{"formula": "ordered Mg0.5Hg0.5O", "sg": "R-3m", "case": "Hg antisite on the Mg site (Hg_{Mg}), in equilibrium with the phases into which the crystal would decompose", "xc": "r²SCAN with HSE06 band edges", "formation energy with the Fermi level at midgap [eV]": 0.81}
{"formula": "Ti5IrPt4", "sg": "P4/mmm", "xc": "r²SCAN", "principal EFG component Vzz at the Ir site [×10²¹ V/m²]": 11.9, "asymmetry parameter η of the Ir EFG tensor": 0.00, "Ir quadrupolar coupling magnitude [MHz]": 234, "frequency of the uppermost Ir NQR line [MHz]": 117}
{"formula": "Co7Ni2Ir", "sg": "C2/m", "xc": "r²SCAN", "Ir quadrupolar coupling magnitude [MHz]": 182, "frequency of the uppermost Ir NQR line [MHz]": 93.7}
{"formula": "SrWON2", "sg": "Pca21", "xc": "r²SCAN", "electron polaron effective mass [mₑ]": 1.3}
{"formula": "Rb2CaPd3F12", "sg": "P-1", "xc": "HSE06", "calculated direct band gap [eV]": 2.70}
{"formula": "Zr2IrAl3", "sg": "R-3m", "case": "193Ir Mössbauer spectrum", "xc": "r²SCAN", "Ir quadrupole splitting [mm/s]": 2.13, "principal EFG component Vzz at the Ir site [×10²¹ V/m²]": 13.8, "asymmetry parameter η of the Ir EFG tensor": 0.00}
{"formula": "CuAg4Au4", "sg": "I4/mmm", "xc": "r²SCAN", "principal EFG component Vzz at the Au site [×10²¹ V/m²]": 3.91, "asymmetry parameter η of the Au EFG tensor": 0.07, "Au quadrupolar coupling magnitude [MHz]": 51.7, "frequency of the uppermost Au NQR line [MHz]": 25.9}
{"formula": "Sc2IrPtIn4", "sg": "Amm2", "xc": "r²SCAN", "principal EFG component Vzz at the Ir site [×10²¹ V/m²]": 14.5, "asymmetry parameter η of the Ir EFG tensor": 0.28, "Ir quadrupolar coupling magnitude [MHz]": 286, "frequency of the uppermost Ir NQR line [MHz]": 145, "principal EFG component Vzz at the Pt site [×10²¹ V/m²]": 16.4, "asymmetry parameter η of the Pt EFG tensor": 0.13}
{"formula": "KBa2Os3O12", "sg": "R-3m", "xc": "r²SCAN", "principal EFG component Vzz at the Os site [×10²¹ V/m²]": -16.5, "asymmetry parameter η of the Os EFG tensor": 0.10, "Os quadrupolar coupling magnitude [MHz]": 343, "frequency of the uppermost Os NQR line [MHz]": 172}
{"formula": "CoIrBi6", "sg": "C2/m", "xc": "r²SCAN+rVV10", "principal EFG component Vzz at the Ir site [×10²¹ V/m²]": -2.48, "asymmetry parameter η of the Ir EFG tensor": 0.31}
{"formula": "MgO", "sg": "Fm-3m", "case": "Sc on Mg's site, in the growth that favours it most", "xc": "r²SCAN with HSE06 band edges", "remark": "further charges may be stable", "formation energy with the Fermi level at midgap [eV]": -0.93}
{"formula": "Ca3HfZr2N6", "sg": "C2/m", "case": "substitutional Pr impurity at the Ca site (Pr_{Ca}), site 2a at 0 0 0, in the growth that favours it most", "xc": "r²SCAN with HSE06 band edges", "remark": "further charges may be stable", "defect formation energy at the valence band maximum (q = 0) [eV]": 0.04}
{"formula": "MnGe2Br6", "sg": "C2/m", "xc": "r²SCAN + spin-orbit coupling", "orbital moment μL of Mn for b-axis magnetisation [Bohr magnetons]": 0.014, "Mn orbital moment for magnetization along [1 0 0.15] [Bohr magnetons]": 0.015}
{"formula": "Cu2SiSeS2", "sg": "Imm2", "case": "interstitial H", "xc": "HSE06", "charge-state transition level (1+/1−) referenced to the VBM [eV]": 0.51, "charge-state transition level (1+/1−) under the CBM [eV]": 0.76}
{"formula": "CrP5O15", "sg": "P2_1/m", "xc": "r²SCAN+U+rVV10 shifted to the HSE06 gap", "direct optical absorption coefficient α at λ = 589 nm [per μm]": 10}
{"formula": "rock-salt LiI", "xc": "r²SCAN0", "maximum Gamma-point phonon wavenumber with the LO-TO correction [cm⁻¹]": 281, "ωLO(q → 0) [cm⁻¹]": 281}
{"formula": "TaRuPdPt", "sg": "Pmmm", "xc": "r²SCAN", "asymmetry parameter η of the Ta EFG tensor": 0.12}
{"formula": "ZnSnAs2(100) on AlAs(100), fit 2", "xc": "HSE06", "remark": "not checked against measurements", "valence band offset (ZnSnAs2 relative to AlAs) [eV]": 0.58}
{"formula": "Ca2MnIrO6", "sg": "C2/m", "xc": "r²SCAN+U", "DOS at the Fermi level (SOC included) [per eV per atom]": 0.11}
{"formula": "Eu2TeF2", "sg": "I4/mmm", "xc": "r²SCAN + spin-orbit coupling", "orbital moment of Eu for c-axis magnetisation [Bohr magnetons]": -0.012, "orbital moment of Te for c-axis magnetisation [Bohr magnetons]": 0.005, "Eu orbital moment for magnetization along the a axis [Bohr magnetons]": -0.028, "Te orbital moment for magnetization along the a axis [Bohr magnetons]": 0.005}
{"formula": "Hf2Si(101)/BiF3(010) interface", "xc": "r²SCAN+rVV10 with HSE06 band edges", "remark": "this method failed a lab check: a barrier's change between two metals on one substrate", "ΦBn [eV]": 1.72}
{"formula": "monoclinic Ga2O3", "case": "substitutional W impurity at the Ga site (W_{Ga}), site 4i at 0.34 0 0.19", "xc": "r²SCAN with HSE06 band edges", "PL FWHM (300 K, electron capture, initial charge +3) [eV]": 0.68}
{"formula": "CrNiRhIr", "sg": "Pmm2", "xc": "r²SCAN", "Ir quadrupolar coupling magnitude [MHz]": 204, "frequency of the uppermost Ir NQR line [MHz]": 103}
{"formula": "RbCeAuS3", "sg": "Cmcm", "case": "197Au Mössbauer spectrum", "xc": "r²SCAN+rVV10", "Au quadrupole splitting [mm/s]": -1.79, "principal EFG component Vzz at the Au site [×10²¹ V/m²]": -16.8, "asymmetry parameter η of the Au EFG tensor": 0.18}